DFT results

When a defect pair of La at the Zr position and Nb at the Zr position in monoclinic ZrO2 (charge +1, spin 1/2, about C1 symmetry, nucleus: Zr with 7 O at 2.03 to 2.26 Å, 2.26 Å from the atom with the most spin) is calculated with HSE06 (remark: a lower, rearranged state exists), the ⁹¹Zr quadrupole coupling constant CQ is -26.1 MHz, the η_EFG is 0.31, the site spin magnetisation (Voronoi-cell integration) is -0.005 electrons, the s-projected spin magnetization within the atom's PAW sphere is -0.001 electrons and the Nd↑ − Nd↓ in the atom's PAW sphere is -0.003 electrons. When C on O's site next to Mg on Hf's site in HfZrO4 (Pc) (polar orthorhombic phase, Hf and Zr in alternate (001) planes, charge +1, spin 1/2, on the O site with 2 Hf and 1 Zr at a mean 2.11 Å, about C1 symmetry, nucleus: Zr with 7 O at 2.10 to 2.30 Å, 2.98 Å from the atom with the most spin) is calculated with r²SCAN on HSE06 geometries (remark: this charge is never the stable one), the ⁹¹Zr quadrupole coupling constant CQ is 24.8 MHz and the site spin magnetisation (Voronoi-cell integration) is 0.014 electrons.